Within ωB97M-V//r2SCAN+rVV10, the reaction MgI2* → Mg vacancy + MgI2(g) at a top Mg atom (originally bonded to 5 Cl) on MgCl<sub>2</sub>(10-14) slab (lateral cell area of 1.56 nm²) (remark: not checked against measurements) is found to have an energy cost of releasing the etch product from the surface into the gas phase of 3.06 eV. The reaction Y(hfac)3* → Y vacancy + Y(hfac)3(g) at a top Y atom (originally bonded to 3 O and 3 F) on Y<sub>2</sub>O<sub>3</sub>(111) (bixbyite, Ia-3, fluorinated surface, 3.1 F/nm²) (lateral cell area of 1.94 nm²) was studied in RPBE//r2SCAN+rVV10 (remark: not checked against measurements; a state may be metastable), where its energy cost of releasing the etch product from the surface into the gas phase equals -0.10 eV. Within r2SCAN+rVV10, the reaction SnCl4* → Sn vacancy + SnCl4(g) at a top Sn atom (originally bonded to 5 O and 1 F) on fluorinated (110) surface of rutile SnO<sub>2</sub> bearing 9.3 F atoms per nm² (lateral cell area of 1.29 nm²) (remark: not checked against measurements; a state may be metastable; sensitive to the slab's thickness; the last uptake includes an O atom's return to its site) is found to have an energy cost of releasing the etch product from the surface into the gas phase of 1.53 eV. The reaction ZnBr* + F* → Zn vacancy + ZnFBr(g) at a top Zn atom (originally bonded to 5 F) on ZnF2(110) (1.65 nm² cell) was studied in rev-vdW-DF2//r2SCAN+rVV10 (remark: not checked against measurements), where its energy cost of releasing the etch product from the surface into the gas phase equals 2.76 eV.